Computed values

Q: What does WC give for an ordered Hg0.25Mg0.75S0.5Te0.5(11-20) slab (space group P3m1) (film 8.6 angstroms in thickness)?
A: The ionization potential is 5.54 eV.

Q: What does PBE give for a Cd1 Hg1 Te3 Zn1(010) slab (space group Cm) (film 6.9 angstroms in thickness)?
A: The ionization potential is 5.15 eV.

Task: estimate the r²SCAN+D3(BJ) result for a zincblende boron antimonide(110) slab (film 9.2 angstroms in thickness).
Answer: ionization potential 4.83 eV

Q: What does LDA give for an As3 Ga2 In1(100) slab (space group Imm2) (film 6.1 angstroms in thickness)?
A: The ionization potential is 5.16 eV.

Task: estimate the HSE06@PBE result for a freestanding sheet of F2 H4 N2 Sn1 (space group C2/m) (2-layer slab).
Answer: ionization potential 6.81 eV

Task: estimate the PBEsol result for a hafnium oxide(010) slab (space group P21212) (film 7.7 angstroms in thickness).
Answer: ionization potential 3.78 eV

Task: estimate the optB88-vdW result for a (001) slab of germanium dioxide (~9 Å thick, outermost O replaced by S).
Answer: ionization potential 7.05 eV

Task: estimate the PBE result for an ordered In0.8Ga0.2Sb(100) slab (space group I-4m2) (film 4.6 angstroms in thickness).
Answer: ionization potential 4.78 eV